Task: estimate the r²SCAN result for a Zn atom (bonded to 5 O; 2.94 Å from the defect) at interstitial H (charge -1; as H on metal; nearest metals Ga at 1.6 Å, Zn at 3.0 Å, In at 3.0 Å, Zn at 3.1 Å and Ga at 3.2 Å) in a-InGaZnO$_{4}$ (cooling rate 270 K/ps) (remark: not checked against measurements; a learned potential made the glass; usually not the lowest form at this charge; includes a lasting rearrangement of the glass; without the cell's charged background, about 0.2 eV higher per unit of positive charge; with the core hole its sign may differ).
Answer: initial-state zinc 1s core-electron binding energy minus its mean value in the film without defects 0.28 eV and initial-state Zn 1s core-level shift (CLS) from the same atom's binding energy in the pristine structure 0.11 eV